Computed values

At the HSE06 on r2SCAN geometries level, an O atom (bonded to 3 In and 1 Zn; 3.40 Å from the defect) at an O vacancy holding two H (charge +2; as one H on metal and a hydroxyl; the missing O was bonded to 2 In and 1 Zn; nearest metals Zn at 1.9 Å, In at 2.0 Å, In at 2.3 Å, In at 3.2 Å and In at 3.4 Å) in amorphous In-Zn-O with In:Zn = 1:1 (remark: such values missed their lab check; a learned potential made the glass) shows a ¹⁷O quadrupole coupling constant (C_Q) of -1.59 MHz. At the r²SCAN level, the CTB on (111) in cubic BAs (space group F-43m) (rotation twin, with 2×10²⁰ mobile holes per cubic centimetre) (remark: not checked against measurements) shows a fault energy per unit area of 15.2 mJ/m². At the RPBE on rescaled PBEsol geometries level, a hexagonal Ru(3-1-20) slab (space group P63/mmc) (non-reconstructed, misoriented from (10-10), terraces capped by a narrowly spaced plane pair, energetically preferred edge termination at the PBEsol level, its lowest-coordination site being Ru with 7 nearest neighbors) (remark: not checked against measurements) shows a surface energy of 3.06 J/m^2. According to r2SCAN+rVV10, a surface O atom (bonded to H, and to Si of the adsorbate; accepting an H bond from O, donating an H bond to O; 0.9 Å above the adsorbate-free surface's top heavy atom) beside reacted SiH2 (turned into H3OSi (with OH from the slab, on Si)) on α-cristobalite SiO2(101) with 4.9 single silanols per nm² (coverage 0.61 per nm²) (remark: other products may be lower) has an internuclear distance of the oxygen-hydrogen bond of 0.97 Å, an O(surface)-Si(adsorbate) bond distance of 1.66 Å, a H···acceptor distance of the hydrogen bond donated to O of 1.87 Å and a r(H···A) as hydrogen-bond acceptor from O–H of 1.78 Å. At the CCSD(T)//ωB97X-D3(BJ) level, the gas-phase dissociative electron attachment e⁻ + RhMe(CO)2 → Rh(CO)2⁻ + CH3 (remark: not checked against measurements) shows a thermochemical threshold at 0 K of 0.13 eV. According to r²SCAN, interstitial H in non-crystalline Ga-Zn oxide of metal ratio Ga:Zn = 2:1 (charge -1, as a hydroxyl whose O is bonded to Ga at 1.89 Å, with the next O 2.61 Å from H) (remark: a learned potential made the glass; this method's wavenumbers just missed their lab check) has a harmonic O-H stretching frequency of 3780 1/cm, an oxygen–hydrogen bond length of 0.963 Å and a Bader charge of H of 0.55 e. At the LAK on r2SCAN geometries level, an O atom (bonded to 1 In, 1 Ga and 1 Zn; to 1 In, 2 Ga and 1 Zn without the defect; 3.15 Å from the defect) at an O vacancy holding one H (charge -1; as H on metal; the missing O was bonded to 1 In, 1 Ga and 1 Zn; nearest metals Zn at 1.5 Å, Ga at 1.6 Å, In at 2.4 Å, Ga at 3.1 Å and Zn at 3.3 Å) in amorphous phase of In-Ga-Zn-O with 1:3:2 cation stoichiometry (remark: such values missed their lab check; a learned potential made the glass; the structure isn't a minimum in HSE06; metals trap two of the electrons, and in HSE06 such forms are almost never as stable as charge +1) shows a ¹⁷O quadrupole coupling constant (C_Q) of -3.06 MHz. According to r²SCAN, Al-for-Ga substitution with extra F near the interface of a-SiO2 capping a-InGaZnO4 (model 2) (a-InGaZnO4 side of interface 1, d = 4.1 Å) (remark: one site in one model; a metastable level in HSE06; the glass itself may hold the carrier; includes a wider rearrangement of the stack; the same calculation in HSE06 missed its lab check) has a +1/0 trap level above the valence band edge of amorphous InGaZnO4 of 0.29 eV and a 0/-1 trap level above the valence band edge of amorphous InGaZnO4 of 0.11 eV. According to transition-state theory on optB88-vdW//r2SCAN+rVV10, the reaction O-H* + MoCl5 → O-MoCl4* + HCl on 4H-SiC(0001), with one OH on each top Si atom (0.98 nm² cell, gas at 10 Pa) (remark: not checked against measurements; on the hexagonally stacked one of this polytype's two terraces) has an E_A (Arrhenius) for volatile product desorption at 250 °C of 0.28 eV and a log10[k_des(product) (s⁻¹)] at 250 °C of 11.7. At the rev-vdW-DF2 level, a parallel bilayer of HfSe2 midway between AbC AbC and AbC BcA stacking (stacking written from the bottom layer up, anion sites capitalized) (remark: not checked against measurements; sensitive to the choice of valence shells) shows a stacking energy relative to AbC AbC of 31.52 meV per unit cell and a vdW gap d_vdW (atomic plane to atomic plane) of 3.200 Å. According to ωB97M-V//ωB97X-D3(BJ), the gas-phase dissociation Ga(allyl)Me2 → GaMe2 + allyl (remark: not checked against measurements) has a BDE at 0 K of 2.55 eV. According to r²SCAN, the metal atom (of those within 4 Å) whose 1s level changes most at interstitial H (charge +1) in InGaZnO4 in a low-density amorphous state at 4.75 g/cm³ (remark: such values missed their lab check; a learned potential made the glass; some sites include a lasting rearrangement of the glass) has an average magnitude of C_Q(⁷¹Ga) over 10 such Ga sites of 20.3 MHz, a smallest magnitude of the ⁷¹Ga quadrupole coupling constant C_Q over 10 sites where the metal is Ga of 13.2 MHz, a maximum magnitude of C_Q(⁷¹Ga) over 10 such Ga sites of 27.1 MHz and a ⁷¹Ga NMR C_Q magnitude spread (1σ, 10 sites where that atom is Ga) of 4.4 MHz. At the ωB97M-V//ωB97X-D3(BJ) level, the gas-phase dissociative electron attachment e⁻ + Se(SiMe3)F → SeF⁻ + SiMe3 (remark: not checked against measurements) shows a thermochemical threshold at 0 K of 1.19 eV. According to rev-vdW-DF2, the band of the rock of NH2 bonded to Si (the higher in wavenumber of 2 such; 4 modes per cell) at the reacting site after the step N-H* + MoCl5 → N-MoCl4* + HCl on β-Si3N4(0001) with 6.0 NH2 and 6.0 NH per nm² (1.5 nm² cell) (remark: not checked against measurements; the product may have lower forms) has an IR band intensity per simulation cell (electric field along the surface normal) of 20 km/mol. According to detailed balance with unit sticking on optB88-vdW//rev-vdW-DF2, N(CH3)3/Mo(110) (remark: the same calculation in rev-vdW-DF2 missed its lab check on binding energies) has a desorption rate constant at 200 °C, log10(k/s⁻¹) of 4.2, a desorption rate constant at 300 °C, log10(k/s⁻¹) of 6.3 and a desorption rate constant at 400 °C, log10(k/s⁻¹) of 7.8. According to B2GP-PLYP-D3(BJ)//ωB97X-D3(BJ), the SiHBr + I⁺ + 2e⁻ channel in the electron ionization of gas-phase SiHBrI (remark: not checked against measurements) has a thermochemical threshold at 0 K of 12.23 eV. According to r2SCAN on HSE06 geometries, B on Si's site next to N on Si's site in diamond cubic Si (space group Fd-3m) (charge -1, spin 1/2, about C3v symmetry, nucleus: Si with 4 Si at 2.35 to 2.36 Å, 8.13 Å from the atom with the most spin, mean of 3 alike) (remark: sensitive to the k-mesh) has a local spin population from Voronoi analysis of 0.004 electrons. At the r²SCAN level, manganese at the symmetric [-111] tilt boundary Σ7 (321) of fcc rhodium (occupying Rh lattice sites, 1.23 solutes per nm²) shows a minimum Mn-Rh distance of 2.67 Å, a Bader partial charge on the Mn solute of 0.91 e, an extra boundary-normal displacement of the grains compared with the clean boundary (positive = expansion) of 0.00 Å and a Mn impurity moment of 3.73 μ_B. At the LAK on r2SCAN geometries level, an In atom (neighbours O at 2.08, 2.11, 2.12, 2.23 and 2.23 Å; nearest metal Zn at 2.92 Å; 4.81 Å from the defect) at an O vacancy (charge +1; the missing O was bonded to 2 In, 1 Ga and 1 Zn; nearest metals Ga at 1.8 Å, In at 2.0 Å, Zn at 2.4 Å, In at 2.7 Å and In at 3.6 Å) in amorphous phase of In-Ga-Zn-O with 5:1:6 cation stoichiometry (remark: not checked against measurements; a learned potential made the glass; the isotropic part lacks core polarization; this form is never the stable one in HSE06) shows an A_iso(¹¹⁵In) of 58.5 MHz, a principal value of A(¹¹⁵In) with the smallest magnitude of 54.9 MHz, a second-strongest principal hyperfine coupling to the indium-115 nucleus of 55.1 MHz and a principal ¹¹⁵In hyperfine coupling constant of greatest magnitude of 65.4 MHz. At the HSE06-D3(BJ)//r2SCAN+rVV10 level, the reaction MoCl5 → MoCl4* + Cl* at a full inhibitor layer of aniline (bound by aniline + OH* → C6H6N* + H2O; 2.7 per nm²), less one molecule per cell, on amorphous MoO3 with 4.1 OH per nm² (a model of molybdenum's native oxide) (1.46 nm² cell) (remark: not checked against measurements; a structure isn't fully relaxed; from a constrained structure, not a true saddle; one patch of a glass that a learned potential made) shows an apparent barrier (transition state vs. separated reactants) of -0.81 eV, an activation energy E_a referenced to the adsorbed state of 1.07 eV and a transition-state energy difference between the inhibited and uninhibited surfaces (inhibited − uninhibited, each at its best site) of -0.39 eV. According to rev-vdW-DF2, solid Co(C8H12)(C9H7) (C8H12 has SMILES CC1=C(C)C(C)=C1C, C9H7 has SMILES c1cc[c-]2cccc2c1) (P21 molecular crystal, primitive cell of 2 formula units) has a calculated density of 1.405 g cm⁻³, a lattice parameter along the unique axis of 7.822 Å and a lowest non-acoustic phonon frequency at the Gamma point of 36 1/cm. At the r2SCAN+rVV10 level, HCl on Si0.5Ge0.5(100)-(2×1):H, one H on every dimer atom (coverage 0.82 × 10¹⁴ cm⁻², molecular state) (remark: one random arrangement of the alloy) shows a Q_Bader(adsorbate), net of -0.03 e and a VL shift upon adsorption of 0.10 eV. According to r²SCAN, an In atom (bonded to 6 O; 3.76 Å from the defect) at an O vacancy (charge +2; the missing O was bonded to 3 In and 1 Zn; nearest metals In at 2.5 Å, In at 2.5 Å, In at 2.6 Å, Zn at 2.7 Å and In at 3.3 Å) in amorphous phase of In-Ga-Zn-O with 10:1:1 cation stoichiometry (remark: such values missed their lab check, which had only other elements; a learned potential made the glass) has a C_Q (e²qQ/h) of ¹¹⁵In of -233 MHz and a quadrupolar asymmetry parameter η_Q of 0.67. According to DD-r2SCAN, a S-for-O substitution in monoclinic HfO2 (space group P21/c) (oxygen site having 3 hafnium neighbours, mean distance 2.08 Å, excess of spin-up over spin-down worth 0 μB at charge +6 and 1 μB at charge +5, charge +5 relaxed to a metastable form) (remark: it has rearranged away from the named sites; the same atoms are lower as another defect; one charge is never the lowest (negative U); an unsure charge correction; the host also self-traps holes; such values missed their lab check) has an E_em^vert (h⁺ capture, initial q = +5) of 0.42 eV and a Franck-Condon photoionization energy for hole release from charge +6 of 4.95 eV. At the r²SCAN level, Cl substituting for Co at the coincidence interface of Si-terminated CoSi2(111) with Si-terminated 3C-SiC(111) (substituting on the most open Co site, one solute atom per 1.10 nm², matched at 9:13 surface cells, rotated by 13.9°, SiC strained by 1.5% and 1.5%) (remark: not checked against measurements; an idealized interface, with no sites tried inside the SiC; a lower, rearranged form isn't counted; the solute relaxes over 1 Å off that site) shows a solute segregation energy, referenced to a substitutional site in bulk CoSi2 (negative values favour segregation) of -0.31 eV. At the B2GP-PLYP-D3(BJ)//ωB97X-D3(BJ) level, the gas-phase dissociative ionization e⁻ + GeCl3(NMe2) → GeCl3 + NMe2⁺ + 2 e⁻ (remark: not checked against measurements; a ground state's spin is unsure; the ion is taken intact, though it has a lower isomer) shows a thermochemical threshold at 0 K of 11.96 eV. At the r2SCAN+rVV10 level, polar orthorhombic (Pca21) Hf0.5Zr0.5O2 with Ga on 6.25% of the cation sites and compensating vacancies on 1.56% of the O sites ((111) film at +1% biaxial strain, one quasi-random Hf15Zr15Ga2O63 cell, uniform polarization reversal with oxygen crossing the cation planes, through Pbcm) shows a transition-state cell volume normalized per cation site of 33.12 Å3 and a theoretical energy gap (at the transition state) of 3.80 eV. At the HSE06 on r2SCAN geometries level, an O vacancy (charge +1; the missing O was bonded to 1 Ga and 2 Zn; nearest metals Ga at 1.8 Å, Zn at 2.1 Å, Zn at 2.3 Å, Zn at 3.2 Å and Ga at 3.4 Å) in amorphous Ga-Zn oxide (Ga:Zn = 1:2) (remark: not checked against measurements; a learned potential made the glass; it may ionize in a larger cell; this form is never the stable one in HSE06) shows a standard deviation of the full EPR spectrum due to In, Ga and H hyperfine splittings of 65.8 mT, a square root of the second central moment of the full EPR spectrum due to In, Ga and H hyperfine interactions without the nucleus contributing most of 4.1 mT and a normalized participation ratio of the spin density (~160-atom cell) of 0.050. According to r2SCAN+rVV10, the reaction H* + H* → H2(g) (recombinative desorption) at two neighbouring top atoms (Al-H and Ga-H) on H-terminated GaN(0001) (0.75 ML H coverage, 1.05 nm² surface cell) has a ZPE correction to E_a of -0.03 eV and a zero-point vibrational contribution to the energy of reaction to the separated products of -0.14 eV. According to LAK on r2SCAN geometries, a Zn atom (bonded to 5 O at 1.92 to 2.35 Å) in amorphous In-Ga-Zn oxide (In:Ga:Zn = 3:1:1) (defect-free, quenched sample 2) (remark: such values missed their lab check; a learned potential made the glass) has a ⁶⁷Zn quadrupole coupling constant (C_Q) of -25.1 MHz. At the r2SCAN+rVV10 level, perovskite BaTiO3 with 2 Ti replaced by Zr in a supercell of 8 formula units (single SQS, zero stress, space group Cm) (remark: not checked against measurements) shows an average bond length at the Ba sites of 2.867 Å, a shortest Ba–X bond (X = any bonded atom) of 2.766 Å, a Ba effective coordination number of 11.8, a maximum displacement of barium atoms from their ideal sites of 0.14 Å, an average bond length at the Zr sites of 2.085 Å and a shortest Zr–X bond (X = any bonded atom) of 2.045 Å. At the ωB97M-V//r2SCAN+rVV10 level, the etch reaction ScF3(s) + HNMe2(g) → ScF2(NMe2)(g) + HF(g) of bulk ScF3 (space group Pm-3m) (remark: only r2SCAN+rVV10 has a lab check's verdict) shows an overall reaction energy per removed atom of 5.03 eV.